First-principles data

When Ca<sub>2</sub>SbTaO<sub>6</sub> (I4/m) is calculated with HSEsol, the calculated band gap is 2.57 eV. When a nanosheet of CdSe is calculated with LDA, the electron affinity is 4.91 eV. When NbAsO<sub>5</sub> (P4/nmm) is calculated with HSE06@PBE, the calculated band gap is 5.38 eV. When CdGa<sub>2</sub>As<sub>2</sub> (Cmmm) (4 GPa) is calculated with r2SCAN+D3(BJ), the longest distance from Ga to its first shell of neighbours is 2.770 Å and the change in volume is -5.223 %. We ran PBE on Pd2Se3S (Pc) (remark: doubtful) and found that its density of states within about 0.4 eV of the Fermi level is 0.262 states/eV per atom. When As2AlB3N6 (P3m1) (at 2 GPa) is calculated with r2SCAN+D3(BJ), the change in volume is -3.900 %. We ran HSE06@PBE on Cd3Pb2Se4Te (Cm) and found that its calculated band gap is 1.59 eV. We ran LAK on IrAg (Cmmm) and found that its density of states within about 0.2 eV of the Fermi level is 0.915 states/eV per atom and its mean Fermi velocity is 4.236 10⁵ m/s.